Simulation summary

Q: What does HSE06 on r²SCAN geometries give for an O atom (bonded to 1 In, 1 Ga and 1 Zn; to 1 In, 1 Ga and 2 Zn without the defect; 2.51 Å from the defect) at interstitial H (charge -1; as a hydroxyl; nearest metals Zn at 2.5 Å, Zn at 2.6 Å, In at 2.6 Å, In at 2.8 Å and Ga at 2.9 Å) in amorphous InGaZnO4 (remark: such values missed their lab check; a learned potential made the glass; metals trap two of the electrons, and in HSE06 such forms are almost never as stable as charge +1; includes a lasting rearrangement of the glass; the sign means little, as η is near 1)?
A: The ¹⁷O quadrupole coupling C_Q (eQV_zz/h) is 2.60 MHz.